crystal	space group	system	method	remark	result
RuWO4	Pmmm	-	r2SCAN	doubtful: the average over energy may be far from the value at the Fermi level itself, and can even change the other way	density of states N(E) averaged over approximately E_F ± 0.4 eV 0.465 states/eV per atom
MoCr2CN2	Amm2	P = 6 GPa	PBEsol	-	total DOS at the Fermi energy 0.562 states/eV per atom
B3Sb2As	Imm2	+1.5% equibiaxial strain in (001)	LDA	-	direction-averaged hole mass m_h (harmonic mean) 0.232 m_e; strain-induced change in total energy 5.506 meV/atom; average of the two in-plane principal stresses (tension taken as positive) 3.597 GPa
AlGaInP3	P3m1	-	PBEsol	-	bulk modulus B 78 GPa